DFT results

Compound & Space group & Case & Functional & Aluminum-27 nuclear quadrupole coupling eQV_zz/h [MHz] & N↑ − N↓ in the atom's Voronoi cell [electrons] \\
\hline
α-Al2O3 & R-3c & Hf on Al's site next to Mg on Al's site, charge +1, spin 1/2, about C1 symmetry, nucleus: Al with 6 O at 1.85 to 1.96 Å, 1.94 Å from the atom with the most spin & r²SCAN on HSE06 geometries & 3.45 & -0.004 \\